Computed values

Co$_{3}$Lu (R-3m) by r2SCAN meta-GGA → d$_{NN}$(Co–Co) 2.37 angstrom, shortest Lu–Co distance 2.85 angstrom